Simulation summary

crystal	space group	system	method	calculated band gap [eV]
Ti₃Co₃GeSi₂	P6̄	ε = +3% along [0001], all other strain components zero	TPSS	0.0
cobalt(III) selenide	R3̄	-	hybrid DFT (HSE06)	0.0
LaNi₄Al₂	I4/mmm	-	DFT (r2SCAN)	0.0
ordered InSe₀.₅S₀.₅	-	free-standing 2D crystal	HSE06@PBE	2.4